{"formula": "nickeline (NiAs)", "sg": "P63/mmc", "xc": "DFT-r2SCAN", "G-modulus [GPa]": 58, "modulus of elasticity [GPa]": 153}
{"formula": "ThAu₂Sn", "sg": "P6₃/mmc", "xc": "DFT-r2SCAN", "G-modulus [GPa]": 27, "modulus of elasticity [GPa]": 75}
{"formula": "InIrS3", "sg": "I41/amd", "xc": "DFT-PBEsol", "G-modulus [GPa]": 32, "modulus of elasticity [GPa]": 84}
{"formula": "Cu14GaGe", "sg": "Amm2", "xc": "DFT-r2SCAN", "G-modulus [GPa]": 45, "modulus of elasticity [GPa]": 123}
{"formula": "CaLaTiWO6", "sg": "Pc", "xc": "r2SCAN+U", "G-modulus [GPa]": 79, "modulus of elasticity [GPa]": 208}
{"formula": "Cu₅AgBe₄", "sg": "P4/m", "xc": "DFT-r2SCAN", "G-modulus [GPa]": 41, "modulus of elasticity [GPa]": 113}
{"formula": "BaSrMg₄N₄", "sg": "P3̄m1", "xc": "DFT-r2SCAN", "G-modulus [GPa]": 69, "modulus of elasticity [GPa]": 168}
{"formula": "DyMg₂Rh₃", "sg": "P3̄m1", "xc": "DFT-PBEsol", "G-modulus [GPa]": 55, "modulus of elasticity [GPa]": 144}
{"formula": "Ge₄Te₃S", "sg": "C2/m", "xc": "r2SCAN+rVV10", "G-modulus [GPa]": 19, "modulus of elasticity [GPa]": 47}
{"formula": "PmCu₂BS₄", "sg": "Ama2", "xc": "DFT-r2SCAN", "G-modulus [GPa]": 37, "modulus of elasticity [GPa]": 99}
{"formula": "TiNbAl₂", "sg": "P4/mmm", "xc": "DFT-PBEsol", "G-modulus [GPa]": 57, "modulus of elasticity [GPa]": 151}
{"formula": "CaAgO2", "sg": "Cmce", "xc": "DFT-r2SCAN", "G-modulus [GPa]": 45, "modulus of elasticity [GPa]": 118}
{"formula": "KGeNbO5", "sg": "P-1", "xc": "r2SCAN+rVV10", "G-modulus [GPa]": 53, "modulus of elasticity [GPa]": 127}
{"formula": "SnSiO4", "sg": "I41/amd", "xc": "DFT-r2SCAN", "G-modulus [GPa]": 98, "modulus of elasticity [GPa]": 256}
{"formula": "RuCu2Al4", "sg": "R-3m", "xc": "DFT-PBEsol", "G-modulus [GPa]": 82, "modulus of elasticity [GPa]": 204}
{"formula": "SrPbNdCoTi₂O₉", "sg": "P3c1", "xc": "r2SCAN+rVV10", "G-modulus [GPa]": 91, "modulus of elasticity [GPa]": 237}
{"formula": "Cs₃NiO₃", "sg": "P1̄", "xc": "r2SCAN+U", "G-modulus [GPa]": 10, "modulus of elasticity [GPa]": 25}
{"formula": "4H-gallium selenide", "xc": "r2SCAN+rVV10", "G-modulus [GPa]": 20, "modulus of elasticity [GPa]": 49}
{"formula": "Heusler Fe₂VGe", "xc": "DFT-r2SCAN", "G-modulus [GPa]": 104, "modulus of elasticity [GPa]": 262}
{"formula": "Zn₄Sb₂Te₃", "sg": "P222₁", "xc": "r2SCAN+rVV10", "G-modulus [GPa]": 23, "modulus of elasticity [GPa]": 59}
{"formula": "BaNbO₃", "sg": "R3̄m", "xc": "r2SCAN+rVV10", "G-modulus [GPa]": 53, "modulus of elasticity [GPa]": 137}
{"formula": "Zn2GeS4", "sg": "I-42m", "xc": "DFT-r2SCAN", "G-modulus [GPa]": 28, "modulus of elasticity [GPa]": 69}
{"formula": "CuPN2", "sg": "R-3m", "xc": "DFT-r2SCAN", "G-modulus [GPa]": 148, "modulus of elasticity [GPa]": 370}
{"formula": "NiGa₁₂O₁₉", "sg": "R3̄", "xc": "DFT-r2SCAN", "G-modulus [GPa]": 83, "modulus of elasticity [GPa]": 218}